formation of solid molybdenum from MoF5(g) and 5/4 SiH4(g) with release of 5/4 SiF4(g) and 5/2 H2(g) / CCSD(T) with measured sublimation enthalpies / reaction enthalpy at 298 K: -7.96 eV
reaction Ru(C2H5)Cp(CO)2(g) + 7 NH3(g) → Ru(s) + 7 HCN(g) + 2 CO(g) + 12 H2(g) / CCSD(T) with measured sublimation enthalpies / reaction enthalpy at 298 K: 12.85 eV
reaction Rh(C2H4)2Cp(g) + 15/2 HCHO(g) → Rh(s) + 2 C2H4(g) + 15/2 CO(g) + 5 CH4(g) / ωB97M(2) with measured sublimation enthalpies (remark: the same calculation in ωB97M-V missed its lab check) / reaction enthalpy at 298 K: -5.06 eV
reaction IrCp(CO)2(g) + 5 NH3(g) → Ir(s) + 5 HCN(g) + 2 CO(g) + 15/2 H2(g) / CCSD(T) with measured sublimation enthalpies / reaction enthalpy at 298 K: 8.74 eV